Simulation summary

Task: estimate the transition-state theory on ωB97M-V//r²SCAN+rVV10 result for the reaction nPrCOOH → C4H7O2* + H* (by O-H scission, opening one of the surface's Si-O bonds; nPrCOOH = butanoic acid) on SiOCH model surface of methylated a-SiO₂ (2.8 Si-CH₃/nm², 1.4 OH/nm²) (in-plane cell area 1.45 nm², pressure of the gas 10 Pa) (remark: r2SCAN+rVV10 missed its lab check on sticking probabilities; one patch of a glass that a learned potential made; the slab may have a lower form; with estimated vibrations).
Answer: log10[k(250 °C)/s⁻¹] for the adsorbed precursor state reacting -3.9